crystal, case, theory, remark, "Zn 1s binding energy shift without final-state effects, relative to the Zn average in the defect-free film [eV]", "Zn 1s BE shift (initial state only, same atom, defective minus pristine) [eV]"
amorphous InGaZnO4, "Zn atom (bonded to 5 O; 2.93 Å from the defect) at an O vacancy (charge 0; the missing O was bonded to 1 In and 2 Ga; nearest metals Ga at 1.6 Å, Ga at 1.8 Å, In at 2.3 Å, Zn at 2.9 Å and Zn at 3.0 Å)", r²SCAN, not checked against measurements; a learned potential made the glass; with the core hole its sign may differ, -0.12, 0.04